{"compound": "B4NP3", "space_group": "Pmm2, no. 25", "method": "DFT-PBE", "energy of formation [eV/atom]": -0.32}
{"compound": "mercuric chloride", "system": "free-standing 2D crystal", "method": "DFT-r2SCAN", "energy of formation [eV/atom]": -0.79}
{"compound": "ordered ReS1.5Te0.5", "space_group": "Imm2, no. 44", "method": "DFT (LDA)", "energy of formation [eV/atom]": -0.37}
{"compound": "Sn4Cd2S3Se3", "space_group": "P2/m, no. 10", "method": "DFT-r2SCAN", "remark": "doubtful: it includes the strain energy of another functional's geometry", "energy of formation [eV/atom]": -0.47}
{"compound": "pyrite-type zinc diselenide", "method": "r²SCAN+D3(BJ)", "remark": "doubtful: it includes the strain energy of another functional's geometry", "energy of formation [eV/atom]": -0.44}
{"compound": "delta3-molybdenum mononitride", "experiment": "MoN (phase not stated): formation enthalpy = -17 kcal/mol", "method": "PBE+D3(BJ)", "energy of formation [eV/atom]": -0.53}
{"compound": "Ti3HfC2N2", "space_group": "Pmm2, no. 25", "method": "DFT-PBE", "remark": "doubtful: it includes the strain energy of another functional's geometry", "energy of formation [eV/atom]": -1.46}
{"compound": "Ca3SeTe2", "space_group": "P-6m2", "method": "DFT-r2SCAN", "energy of formation [eV/atom]": -1.95}
{"compound": "In5AlN6", "space_group": "P31m, no. 157", "method": "PET-MAD-S 1.6 (machine-learned potential)", "energy of formation [eV/atom]": -0.36}
{"compound": "TiW4", "space_group": "R-3m", "method": "PET-OMat-S (machine-learned potential)", "energy of formation [eV/atom]": -0.09}
{"compound": "VSiC2", "space_group": "P63mc, no. 186", "method": "DFT-r2SCAN", "energy of formation [eV/atom]": -0.05}
{"compound": "VNb2TaO10", "space_group": "P-4, no. 81", "method": "PW91", "remark": "doubtful: it includes the strain energy of another functional's geometry", "energy of formation [eV/atom]": -2.65}
{"compound": "SnHfGeSiSe8", "space_group": "P2, no. 3", "method": "DFT-PBEsol", "energy of formation [eV/atom]": -0.39}
{"compound": "SnNiMn2", "space_group": "Ama2, no. 40", "method": "DFT-PBEsol", "remark": "doubtful: it includes the strain energy of another functional's geometry", "energy of formation [eV/atom]": 0.02}
{"compound": "TaZnSrO4", "space_group": "I4mm, no. 107", "method": "DFT-PBEsol", "energy of formation [eV/atom]": -2.33}
{"compound": "K2TaBiO6", "space_group": "P4/mmm", "method": "MACE-MPA-0 (machine-learned potential)", "energy of formation [eV/atom]": -2.00}
{"compound": "silver hexafluorosilicate", "space_group": "Fm-3m, no. 225", "method": "DFT-PBEsol", "energy of formation [eV/atom]": -2.17}
{"compound": "Sn2CaBaO6", "space_group": "P4/mmm, no. 123", "method": "DFT-PBEsol", "energy of formation [eV/atom]": -2.23}
{"compound": "ordered RuGe0.75Si0.25", "space_group": "R3, no. 146", "method": "PET-MAD-S 1.6+D3(BJ) (machine-learned potential)", "energy of formation [eV/atom]": -0.39}
{"compound": "Sn2RbNaI6", "space_group": "P4/mmm, no. 123", "method": "PBE+D3(BJ)", "energy of formation [eV/atom]": -1.03}
{"compound": "ScY3O6", "space_group": "P3m1, no. 156", "method": "TPSS", "remark": "doubtful: it includes the strain energy of another functional's geometry", "energy of formation [eV/atom]": -3.57}
{"compound": "GaIn3Se2S2", "space_group": "P3m1, no. 156", "method": "PBE+D3(BJ)", "energy of formation [eV/atom]": -0.54}
{"compound": "AlGaNP", "space_group": "Pmm2, no. 25", "method": "DFT-PBE", "energy of formation [eV/atom]": -0.47}
{"compound": "GeHfO4", "space_group": "P-3m1", "system": "P3m1 order with 38% unlike pairs", "method": "DFT-PBE", "remark": "doubtful: it includes the strain energy of another functional's geometry", "energy of formation [eV/atom]": -2.21}